[r²SCAN+rVV10] film of Hf3Ge2 (110) on RuAl (110): work of separation = 4.22 J/m², shortest distance across = 2.36 Å, contact potential = -0.42 eV
[r²SCAN+rVV10] film of InGaZnO4 (11-20) on CaMg2As2 (0001): work of separation = 1.78 J/m², shortest distance across = 1.96 Å, interface dipole = 0.86 eV
[r²SCAN+rVV10] V (110) coating on wolframite-structured InTaO4 (010) (remark: this method failed its lab check): work of separation = 3.36 J/m², work of adhesion (at most twice the metal's surface energy) = 3.36 J/m², contact angle = 81 degrees
[r²SCAN+rVV10] film of SrPd5 (10-10) on Cu2ZnGeSe4 (001) (remark: this method failed a lab check: work of separation): work of separation = 1.58 J/m²